When WRuO<sub>4</sub>(100) (space group Cmmm, No. 65) (slab thickness = 6.8 Å) is calculated with PBE, the mean distance to the nearest neighbour is 1.899 Å, the distance between the film's outermost nuclei is 6.727 Å and the shortest distance between two atoms is 1.784 Å. We ran PBEsol on the (11-20) surface of Mo3Ru3Co (space group R3m) (5.4 Å film) and found that its mean distance to the nearest neighbour is 2.512 Å, its distance between the film's outermost nuclei is 3.842 Å and its shortest distance between two atoms is 2.307 Å. We ran r2SCAN on the (100) surface of FeB-type HfSi (space group Pnma) (6.8 Å film) and found that its mean distance to the nearest neighbour is 2.528 Å, its distance between the film's outermost nuclei is 5.194 Å and its shortest distance between two atoms is 2.417 Å. We ran PBEsol on bcc Nb(001) (slab thickness = 14.7 Å) and found that its mean distance to the nearest neighbour is 2.779 Å, its distance between the film's outermost nuclei is 12.77 Å and its shortest distance between two atoms is 2.728 Å. When zinc-blende InP(110) (space group F-43m, No. 216) (slab thickness = 12.6 Å) is calculated with PBE, the mean distance to the nearest neighbour is 2.559 Å, the distance between the film's outermost nuclei is 11.00 Å and the shortest distance between two atoms is 2.541 Å. We ran PBEsol on La<sub>2</sub>Ni<sub>2</sub>In(100) (space group P4/mbm, No. 127) (slab thickness = 3.8 Å) and found that its mean distance to the nearest neighbour is 2.500 Å, its distance between the film's outermost nuclei is 2.983 Å and its shortest distance between two atoms is 2.417 Å. When TiIrO<sub>4</sub>(010) (space group Cmmm, No. 65) (slab thickness = 6.5 Å) is calculated with PBEsol, the mean distance to the nearest neighbour is 1.905 Å, the distance between the film's outermost nuclei is 5.881 Å and the shortest distance between two atoms is 1.813 Å. When a thin (110)-oriented layer of Sc<sub>2</sub>PtZn (~9 Å thick, outermost Sc replaced by Ta) is calculated with PBEsol, the mean distance to the nearest neighbour is 2.619 Å, the height between the outermost atoms is 7.784 Å and the distance from a replaced site to the nearest atom of the rest of the film is 2.489 Å. When CoCu(11-20) (space group P-6m2, No. 187) (slab thickness = 7.5 Å) is calculated with PBE, the mean distance to the nearest neighbour is 2.399 Å, the distance between the film's outermost nuclei is 6.254 Å and the shortest distance between two atoms is 2.329 Å. We ran PBEsol on the (010) surface of HfWO4 (space group Cmmm) (13.9 Å film) and found that its mean distance to the nearest neighbour is 1.994 Å, its distance between the film's outermost nuclei is 13.11 Å and its shortest distance between two atoms is 1.904 Å. We ran PBE on the (111) surface of K2PdCl6 (space group Fm-3m) (11.5 Å film) and found that its mean distance to the nearest neighbour is 2.577 Å, its distance between the film's outermost nuclei is 8.488 Å and its shortest distance between two atoms is 2.343 Å. We ran PBE on pyrite-type PdSe<sub>2</sub>(111) (slab thickness = 11.0 Å) and found that its mean distance to the nearest neighbour is 2.529 Å, its distance between the film's outermost nuclei is 9.181 Å and its shortest distance between two atoms is 2.486 Å. We ran PBE on SnPb<sub>2</sub>S<sub>3</sub>(110) (space group I4/mmm, No. 139) (slab thickness = 8.9 Å) and found that its mean distance to the nearest neighbour is 2.866 Å, its distance between the film's outermost nuclei is 5.801 Å and its shortest distance between two atoms is 2.807 Å. We ran PBEsol on α-cristobalite-like CO<sub>2</sub>(001) (space group P4<sub>1</sub>2<sub>1</sub>2, No. 92) (slab thickness = 4.2 Å) and found that its mean distance to the nearest neighbour is 1.288 Å, its distance between the film's outermost nuclei is 4.419 Å and its shortest distance between two atoms is 1.186 Å. When Mg<sub>2</sub>CdZnO<sub>4</sub>(11-20) (space group P3m1, No. 156) (slab thickness = 6.6 Å) is calculated with LDA, the mean distance to the nearest neighbour is 1.918 Å, the distance between the film's outermost nuclei is 5.521 Å and the shortest distance between two atoms is 1.835 Å. When a two-dimensional crystal of SnGeS<sub>3</sub> (space group P2<sub>1</sub>/c, No. 14) (2-layer stack) is calculated with rev-vdW-DF2, the mean distance to the nearest neighbour is 2.318 Å, the height between the outermost atoms is 14.38 Å and the mean spacing of the layers is 7.052 Å. When the (111) surface of Cs2GeCl6 (space group Fm-3m) (11.8 Å film) is calculated with PBEsol, the mean distance to the nearest neighbour is 2.589 Å, the distance between the film's outermost nuclei is 8.629 Å and the shortest distance between two atoms is 2.303 Å. We ran PBE on InGaBi<sub>2</sub>(11-20) (space group P3m1, No. 156) (slab thickness = 4.7 Å) and found that its mean distance to the nearest neighbour is 2.790 Å, its distance between the film's outermost nuclei is 3.178 Å and its shortest distance between two atoms is 2.747 Å. When C49-TiSi<sub>2</sub>(001) (slab thickness = 3.6 Å) is calculated with PBEsol, the mean distance to the nearest neighbour is 2.441 Å, the distance between the film's outermost nuclei is 1.971 Å and the shortest distance between two atoms is 2.362 Å. We ran PBE on Ir<sub>2</sub>Co<sub>3</sub>(001) (space group Immm, No. 71) (slab thickness = 6.5 Å) and found that its mean distance to the nearest neighbour is 2.472 Å, its distance between the film's outermost nuclei is 4.867 Å and its shortest distance between two atoms is 2.433 Å. When Pt<sub>2</sub>GeSi(010) (space group P2<sub>1</sub>/m, No. 11) (slab thickness = 7.3 Å) is calculated with PBEsol, the mean distance to the nearest neighbour is 2.395 Å, the distance between the film's outermost nuclei is 5.870 Å and the shortest distance between two atoms is 2.347 Å. When Be<sub>3</sub>Cu(001) (space group C2/m, No. 12) (slab thickness = 12.8 Å) is calculated with LDA, the mean distance to the nearest neighbour is 2.169 Å, the distance between the film's outermost nuclei is 11.71 Å and the shortest distance between two atoms is 2.106 Å. When PtAuIn<sub>4</sub>(11-20) (space group R-3m, No. 166) (slab thickness = 9.3 Å) is calculated with PBE, the mean distance to the nearest neighbour is 2.787 Å, the distance between the film's outermost nuclei is 7.329 Å and the shortest distance between two atoms is 2.754 Å. When CoAgCu<sub>3</sub>(010) (space group Imm2, No. 44) (slab thickness = 7.2 Å) is calculated with PBEsol, the mean distance to the nearest neighbour is 2.492 Å, the distance between the film's outermost nuclei is 5.664 Å and the shortest distance between two atoms is 2.439 Å. When the (11-20) surface of ZnZrO3 (space group R3c) (5.3 Å film) is calculated with PBEsol, the mean distance to the nearest neighbour is 1.951 Å, the distance between the film's outermost nuclei is 4.601 Å and the shortest distance between two atoms is 1.840 Å. We ran PBE+D3(BJ) on a two-dimensional crystal of YInCl<sub>2</sub> (space group R3m, No. 160) (3-layer stack) and found that its mean distance to the nearest neighbour is 2.748 Å, its height between the outermost atoms is 24.09 Å and its mean spacing of the layers is 9.026 Å. We ran PBEsol on HfIn(010) (space group Pnma, No. 62) (slab thickness = 6.1 Å) and found that its mean distance to the nearest neighbour is 2.895 Å, its distance between the film's outermost nuclei is 5.073 Å and its shortest distance between two atoms is 2.872 Å. We ran PBEsol on Cs<sub>4</sub>PdNiSb<sub>4</sub>(010) (space group C2/m, No. 12) (slab thickness = 11.3 Å) and found that its mean distance to the nearest neighbour is 2.932 Å and its shortest distance between two atoms is 2.501 Å. We ran PBEsol on monoclinic Ba<sub>2</sub>BiTaO<sub>6</sub>(010) (slab thickness = 12.1 Å) and found that its mean distance to the nearest neighbour is 2.128 Å, its distance between the film's outermost nuclei is 11.25 Å and its shortest distance between two atoms is 1.840 Å. We ran rVV10 on a two-dimensional crystal of SnGeSe<sub>2</sub> (space group Pmc2<sub>1</sub>, No. 26) (2-layer stack) and found that its mean distance to the nearest neighbour is 2.665 Å, its height between the outermost atoms is 8.578 Å and its mean spacing of the layers is 5.764 Å. When the (001) surface of B20 NiSi (space group P213) (11.2 Å film) is calculated with r2SCAN, the mean distance to the nearest neighbour is 2.309 Å, the distance between the film's outermost nuclei is 9.860 Å and the shortest distance between two atoms is 2.250 Å. When a thin (110)-oriented layer of KHg<sub>2</sub> (~11 Å thick, outermost Hg replaced by Cd) is calculated with PBEsol, the mean distance to the nearest neighbour is 3.139 Å, the height between the outermost atoms is 9.849 Å and the distance from a replaced site to the nearest atom of the rest of the film is 2.924 Å.